{"formula": "GeSi3", "sg": "P-4m2", "xc": "G0W0 from r²SCAN (with r²SCAN's spin-orbit coupling added)", "calculated least direct gap by G0W0 with spin-orbit coupling [eV]": 1.31, "calculated excess of the least direct gap over the band gap by G0W0 with spin-orbit coupling [eV]": 0.28}
{"formula": "F2Lu3O3PZn", "sg": "R-3m, No. 166", "xc": "G0W0 from r²SCAN (with r²SCAN's spin-orbit coupling added)", "calculated least direct gap by G0W0 with spin-orbit coupling [eV]": 2.29, "calculated excess of the least direct gap over the band gap by G0W0 with spin-orbit coupling [eV]": 0.00}
{"formula": "Cl6Mg3S4Se4W4", "sg": "P-3, No. 147", "xc": "G0W0 from r²SCAN (with r²SCAN's spin-orbit coupling added)", "calculated least direct gap by G0W0 with spin-orbit coupling [eV]": 1.86, "calculated excess of the least direct gap over the band gap by G0W0 with spin-orbit coupling [eV]": 0.13}
{"formula": "Cd3TeS2", "sg": "Fdd2", "xc": "G0W0 from r²SCAN (with r²SCAN's spin-orbit coupling added)", "calculated least direct gap by G0W0 with spin-orbit coupling [eV]": 1.82, "calculated excess of the least direct gap over the band gap by G0W0 with spin-orbit coupling [eV]": 0.00}
{"formula": "lithium stannate (Li2SnO3)", "sg": "P3112, No. 151", "xc": "G0W0 from r²SCAN (with r²SCAN's spin-orbit coupling added)", "calculated least direct gap by G0W0 with spin-orbit coupling [eV]": 5.08, "calculated excess of the least direct gap over the band gap by G0W0 with spin-orbit coupling [eV]": 0.07}
{"formula": "CaI3Mg2Sb", "sg": "P-3m1, No. 164", "xc": "G0W0 from r²SCAN (with r²SCAN's spin-orbit coupling added)", "calculated least direct gap by G0W0 with spin-orbit coupling [eV]": 2.86, "calculated excess of the least direct gap over the band gap by G0W0 with spin-orbit coupling [eV]": 0.69}
{"formula": "AsCs2Te3", "sg": "P21/c, No. 14", "xc": "G0W0 from r²SCAN (with r²SCAN's spin-orbit coupling added)", "calculated least direct gap by G0W0 with spin-orbit coupling [eV]": 1.82, "calculated excess of the least direct gap over the band gap by G0W0 with spin-orbit coupling [eV]": 0.09}
{"formula": "Ba2O3Pd", "sg": "Immm, No. 71", "xc": "G0W0 from r²SCAN (with r²SCAN's spin-orbit coupling added)", "calculated least direct gap by G0W0 with spin-orbit coupling [eV]": 2.29, "calculated excess of the least direct gap over the band gap by G0W0 with spin-orbit coupling [eV]": 0.59}
{"formula": "CdS3Sr2", "sg": "P2/m, No. 10", "xc": "G0W0 from r²SCAN (with r²SCAN's spin-orbit coupling added)", "calculated least direct gap by G0W0 with spin-orbit coupling [eV]": 3.70, "calculated excess of the least direct gap over the band gap by G0W0 with spin-orbit coupling [eV]": 0.00}
{"formula": "germanium diselenide (GeSe2)", "sg": "Fdd2, No. 43", "xc": "G0W0 from r²SCAN (with r²SCAN's spin-orbit coupling added)", "calculated least direct gap by G0W0 with spin-orbit coupling [eV]": 2.91, "calculated excess of the least direct gap over the band gap by G0W0 with spin-orbit coupling [eV]": 0.03}
{"formula": "I2NbSTe", "sg": "P-1, No. 2", "xc": "G0W0 from r²SCAN (with r²SCAN's spin-orbit coupling added)", "calculated least direct gap by G0W0 with spin-orbit coupling [eV]": 2.01, "calculated excess of the least direct gap over the band gap by G0W0 with spin-orbit coupling [eV]": 0.20}
{"formula": "Hg3(BF4)AsS", "sg": "P3m1", "xc": "G0W0 from r²SCAN (with r²SCAN's spin-orbit coupling added)", "calculated least direct gap by G0W0 with spin-orbit coupling [eV]": 4.11, "calculated excess of the least direct gap over the band gap by G0W0 with spin-orbit coupling [eV]": 0.51}
{"formula": "Ba4Se9Ta2", "sg": "C2/c, No. 15", "xc": "G0W0 from r²SCAN (with r²SCAN's spin-orbit coupling added)", "calculated least direct gap by G0W0 with spin-orbit coupling [eV]": 2.04, "calculated excess of the least direct gap over the band gap by G0W0 with spin-orbit coupling [eV]": 0.05}
{"formula": "PbAs2O6", "sg": "P21/m", "xc": "G0W0 from r²SCAN (with r²SCAN's spin-orbit coupling added)", "calculated least direct gap by G0W0 with spin-orbit coupling [eV]": 5.47, "calculated excess of the least direct gap over the band gap by G0W0 with spin-orbit coupling [eV]": 0.17}
{"formula": "AsMg2P3Si2", "sg": "C2, No. 5", "xc": "G0W0 from r²SCAN (with r²SCAN's spin-orbit coupling added)", "calculated least direct gap by G0W0 with spin-orbit coupling [eV]": 2.27, "calculated excess of the least direct gap over the band gap by G0W0 with spin-orbit coupling [eV]": 0.00}
{"formula": "B2BiO6Sc", "sg": "R-3, No. 148", "xc": "G0W0 from r²SCAN (with r²SCAN's spin-orbit coupling added)", "calculated least direct gap by G0W0 with spin-orbit coupling [eV]": 5.47, "calculated excess of the least direct gap over the band gap by G0W0 with spin-orbit coupling [eV]": 0.27}
{"formula": "InLi6N3", "sg": "C2/m, No. 12", "xc": "G0W0 from r²SCAN (with r²SCAN's spin-orbit coupling added)", "calculated least direct gap by G0W0 with spin-orbit coupling [eV]": 3.01, "calculated excess of the least direct gap over the band gap by G0W0 with spin-orbit coupling [eV]": 0.00}
{"formula": "AgAsBa2Se", "sg": "P63/mmc, No. 194", "xc": "G0W0 from r²SCAN (with r²SCAN's spin-orbit coupling added)", "calculated least direct gap by G0W0 with spin-orbit coupling [eV]": 1.24, "calculated excess of the least direct gap over the band gap by G0W0 with spin-orbit coupling [eV]": 0.08}
{"formula": "Cs2HfO3", "sg": "Cmcm, No. 63", "xc": "G0W0 from r²SCAN (with r²SCAN's spin-orbit coupling added)", "calculated least direct gap by G0W0 with spin-orbit coupling [eV]": 6.22, "calculated excess of the least direct gap over the band gap by G0W0 with spin-orbit coupling [eV]": 0.04}
{"formula": "beta-dicalcium silicate", "xc": "G0W0 from r²SCAN", "calculated least direct gap by G0W0 with spin-orbit coupling [eV]": 7.86, "calculated excess of the least direct gap over the band gap by G0W0 with spin-orbit coupling [eV]": 0.00}
{"formula": "Mg3SSe2", "sg": "Immm, No. 71", "xc": "G0W0 from r²SCAN (with r²SCAN's spin-orbit coupling added)", "calculated least direct gap by G0W0 with spin-orbit coupling [eV]": 3.87, "calculated excess of the least direct gap over the band gap by G0W0 with spin-orbit coupling [eV]": 0.09}
{"formula": "AlP", "sg": "P42/mnm", "xc": "G0W0 from r²SCAN", "calculated least direct gap by G0W0 with spin-orbit coupling [eV]": 2.96, "calculated excess of the least direct gap over the band gap by G0W0 with spin-orbit coupling [eV]": 0.07}
{"formula": "O4SnTa", "sg": "C2/c, No. 15", "xc": "G0W0 from r²SCAN (with r²SCAN's spin-orbit coupling added)", "calculated least direct gap by G0W0 with spin-orbit coupling [eV]": 3.99, "calculated excess of the least direct gap over the band gap by G0W0 with spin-orbit coupling [eV]": 0.03}
{"formula": "Ga6SnO10F2", "sg": "C2/m", "xc": "G0W0 from r²SCAN (with r²SCAN's spin-orbit coupling added)", "calculated least direct gap by G0W0 with spin-orbit coupling [eV]": 4.65, "calculated excess of the least direct gap over the band gap by G0W0 with spin-orbit coupling [eV]": 0.03}